[PBEsol] Be diffusion along the coincidence interface between Rh (111) and the Al-terminated (0001) face of α-Al2O3, 3:1 lattice match, 30° rotation, strains of -2.2% and -2.2% in Al2O3 (remark: the same calculation in r2SCAN missed its lab check; an idealized interface; the cell's two interfaces act on each other across the thin layer): migration barrier of the Be interstitial or interstitialcy (along [-101]) = 1.53 eV, migration barrier of the Be interstitial or interstitialcy (along [1-21]) = 1.53 eV